First-principles data

rev-vdW-DF2 predicts that atomic Pt adsorbed on Si-terminated PtSi(011) (axes b < a < c) precovered with 12.7 Pt per nm² (1.58 nm² cell) (remark: the surface itself rearranges; the layer rearranges into a lower form than its reference; the layer has a lower arrangement that the search missed; the layer is metastable) has a shortest bond from adsorbate Pt to surface Si of 2.37 Å and a shortest bond from adsorbate Pt to surface Pt of 2.62 Å.
RPBE on r²SCAN geometries predicts that Ga on Nb's site in NbSi2 [P6222] (rich limits set by the pure elements or spontaneous vacancies, ignoring other compounds) (remark: not checked against measurements) has a solution energy (Nb-rich, Ga from bulk Ga) of 4.08 eV and a solution energy (Si-rich, Ga from bulk Ga) of 2.51 eV.
HISS gives V_O–N complex near the a-HfO2/a-SiO2 interface (a-HfO2 side of interface 1, d = 5.5 Å) (remark: one site in one model; a metastable level in HSE06; the same calculation in HSE06 missed its lab check) a transition level above valence band of amorphous HfO2 (+1/0) of 2.34 eV.
r²SCAN+rVV10 gives the ligand transfer F* + HI → I* + HF, which hands I to a top Sc atom (originally bonded to 5 F) on ScF3(100) surface at its five-coordinated site (1.62 nm² surface cell) (remark: the saddle covers only a later part of the step; the saddle may be that of another motion) a Bader charge of the reacting Sc atom at the transition state of 2.22 e, a Bader charge of the reacting F atom at the transition state of -0.74 e, a Bader charge of the reacting H atom at the transition state of 0.75 e and a Bader charge of the reacting I atom at the transition state of -0.61 e.